a Si dangling bond (backed by three O) near the interface of SiO2 on Si0.5Ge0.5(001) strained to Si (3.6 Å into the amorphous SiO2 from interface 2, total charge 0, reaction: Si-H + HCl → Si-Cl + H2) was studied in RPBE (remark: one path at one site in one model; the products have a lower arrangement; not checked against measurements), where its energy of the final state relative to the neutral passivated site alone and HCl in the gas equals 0.08 eV.